Calculated properties

Task: estimate the optB86b-vdW result for a sheet of BN [P-6m2] (1 layer).
Answer: ionization potential 5.94 eV

Q: What does PET-MAD-S 1.6 (machine-learned potential) give for an AlB3N3P(010) slab [Cm] (5.6 Å film)?
A: The surface energy σ is 1.07 J/m².